| compound | symmetry | case | experimental value | method | remark | result |
|---|---|---|---|---|---|---|
| tetragonal NbCo3Al2 | P4/mmm | at 20 GPa | - | PBEsol | - | volume 11.1 Å³/atom |
| wurtzite BP | - | +1.6% uniaxial strain along [0001] | unstrained BP (adamantine, F-43m): band gap 2.0 eV (300 K) | HSE06 | - | computed band gap 1.80 eV |
| Y3ScO6 | R-3 | - | - | PBEsol | - | static dielectric constant 13.8 |
| orthorhombic CsPbBr3 | Pnma | +2.4% uniaxial strain along [100], other dimensions held | - | r2SCAN | - | energy relative to the unstrained cell 1.233 meV/atom; uniaxial stress, positive in tension 0.401 GPa |
| LiNbO3-type MgTiO3 | R3c | -1.5% uniaxial strain along [0001], other dimensions held | unstrained MgTiO3 (geikielite (hexagonal), R-3): refractive index 2.19 (mean index) | HSE06+BSE | - | binding energy of the lowest direct exciton 0.838 eV; energy of the lowest bright exciton 4.509 eV; refractive index at 589 nm with excitons 2.306 |
| M'-LuTaO4 | P2/c | +2.4% biaxial strain in the (100) plane | - | PBEsol | - | computed smallest direct gap 4.365 eV |
| In4N3As | P3m1 | - | - | r2SCAN | without LO-TO splitting | highest zone-center phonon 540 cm-1 |
| monoclinic Sn2PbGeSe8 | P2/m | +1.5% shear strain between [100] and [010] | - | HSE03 | - | computed band gap 0.00 eV |
| Mg2ScPd2 | C2/m | +0.8% uniaxial strain along [001] | - | HISS+SOC | doubtful: it relaxed to a cell whose proportions differ from the given one's by over 8% | density of states within about 0.2 eV of the Fermi level 0.322 states/eV per atom; energy relative to the unstrained cell 0.301 meV/atom; uniaxial stress, positive in tension 0.683 GPa |
| K2SrSnTe4 | I-42m | +0.75% uniaxial strain along [100] | - | HISS+SOC | - | computed band gap 1.88 eV |
| tetragonal WMo2Pt | P4/mmm | - | - | r2SCAN | - | formation energy -0.04 eV/atom |
| tetragonal V2MoSi2 | P4/mbm | - | - | PBEsol | without LO-TO splitting | highest zone-center phonon 490 cm-1 |
| orthorhombic TiNi5 | Cmmm | - | - | MACE-MPA-0 (machine-learned potential) | - | bulk modulus 187 GPa |
| Ta2Al | Fmmm | on the lattice of Mo2Al | - | HSE06 | - | density of states within about 0.2 eV of the Fermi level 0.540 states/eV per atom; mean Fermi velocity 5.596 10⁵ m/s |
| chalcopyrite MgSiAs2 | I-42d | - | - | PET-OMAD-S (machine-learned potential) | - | elastic constant C44 37.88 GPa; highest zone-centre vibration of the computed cell 384.8 cm⁻¹; Poisson's ratio (Hill average) 0.323; longitudinal speed of sound in a polycrystal 5.059 km/s; transverse speed of sound in a polycrystal 2.588 km/s; elastic Debye temperature 301.8 K |
| orthorhombic ordered RaBe2As0.5P1.5 | Amm2 | - | - | HSE06 | - | computed smallest direct gap 1.124 eV |
| rhombohedral BaB2HfO6 | R-3c | - | - | SevenNet-l3i5 (machine-learned potential) | without LO-TO splitting | highest zone-center phonon 1211 cm-1 |
| zinc blende ZnTe | - | +1.5% shear strain between [110] and [001] | unstrained ZnTe (F-43m): band gap 2.26 eV (bulk) | GLLB-SC | - | computed band gap 1.89 eV |
| cubic MgTlInZnF6 | F-43m | - | - | PBEsol | - | formation energy -2.40 eV/atom |
| La2ZrInO | P4/mmm | - | - | PBEsol | - | elastic constant C33 185.5 GPa; elastic constant C44 43.06 GPa; Drude plasma energy (mean over directions) 3.283 eV; Drude plasma energy (in the basal plane) 3.084 eV; Drude plasma energy (along c) 3.648 eV; resistivity times mean free path, ρλ (mean over directions) 15.38 10⁻¹⁶ Ω m² |
| monoclinic Cu2CdSiO4 | C2/m | - | - | HSE06 | without LO-TO splitting | highest zone-center phonon 780 cm-1 |
| Ta5Fe | Cmmm | - | - | SCAN | - | density of states within about 0.2 eV of the Fermi level 0.718 states/eV per atom |
| monoclinic ZrSnSi2CGe3 | Cm | - | - | PET-MAD-S 1.6 (machine-learned potential) | - | shear modulus (Hill average) 41.55 GPa; Young's modulus (Hill average) 106.3 GPa; Poisson's ratio (Hill average) 0.280; longitudinal speed of sound in a polycrystal 5.163 km/s; transverse speed of sound in a polycrystal 2.856 km/s; elastic Debye temperature 347.8 K |
| SrZnO2 | Pnma | at 4 GPa | - | PET-MAD-S 1.6+D3(BJ) (machine-learned potential) | - | lowest optical phonon at the zone centre (negative if imaginary) 37.33 cm⁻¹ |
| tetragonal MgTl2SiSe4 | I-42m | +2% biaxial strain in the (001) plane | - | HSE06 | - | computed smallest direct gap 1.350 eV; energy relative to the unstrained cell 3.377 meV/atom; mean in-plane stress, positive in tension 0.959 GPa |
| tetragonal MoRu2Si | P4/mmm | - | - | LDA | - | volume 13.1 Å³/atom |
| orthorhombic SrCuZn2Sn | Imm2 | - | - | PET-MAD-S 1.6 (machine-learned potential) | - | volume 21.0 Å³/atom |
| wurtz-kesterite Ag2ZnSiS4 | - | - | - | PET-OMAD-S (machine-learned potential) | - | formation energy -0.52 eV/atom |
| monoclinic ScNbO4 | C2/m | +1.6% biaxial strain in the (001) plane | - | PBEsol | without LO-TO splitting | highest zone-center phonon 844 cm-1 |
| trigonal MgCd2S3 | P-3m1 | +1.5% biaxial strain in the (0001) plane | - | PBEsol | - | energy relative to the unstrained cell 3.719 meV/atom; mean in-plane stress, positive in tension 2.061 GPa |
| Si4C3Ge | P-43m | - | - | LAK | - | volume 12.9 Å³/atom |
| monoclinic ordered Al0.5Ga1.5Se2Te | Cm | - | - | HSE06 | - | formation energy -0.65 eV/atom |